Computed values

According to PET-OMAD-S (machine-learned potential), Cd2Hg2MgSe5 in I-4m2, tetragonal (remark: without LO-TO splitting) has a top optical phonon of 286 cm⁻¹.

According to HSE06, Ti5IrGa2 in I4/mmm has an energy of formation of -0.54 eV per atom.

At the PBEsol level, a sheet of ScSbSe3 (-0.8% biaxial strain in its plane) shows a hole mass (harmonic mean over directions) of 0.374 m_e, an energy relative to the unstrained cell of 1.242 meV/atom and a mean in-plane stress, positive in tension of -0.817 N/m.

At the PBEsol level, Cd2Hg2MgTe5 in R3m, rhombohedral (fixed MgHg2Zn2Te5 cell) (remark: doubtful: the gap is so narrow that the bands may be inverted) shows a mean electron mass of 0.03 electron masses.